With r2SCAN+rVV10 with HSE06 band edges + a hydrogenic model with r2SCAN's band mass, we obtain for P on Te's site in ZnTe in F-43m (in the growth that favours it most, with chemical potentials relative to the elements of -0.38 eV for P and -0.89 eV for Te) (remark: not checked against measurements) an energy of formation for net charge 0 with the electron chemical potential at the VBM of 1.02 eV.
With r2SCAN with HSE06 band edges, we obtain for a Cr-for-Li substitution ($\mathrm{Cr_{Li}}$) in ferroelectric LiNbO$_3$ (in the growth that favours it most, with chemical potentials relative to the elements of -0.8 eV for Cr and -2 eV for Li) (remark: an unsure finite-size correction; not checked against measurements) an energy of formation for net charge +5 with the electron chemical potential at the VBM of -12.32 eV.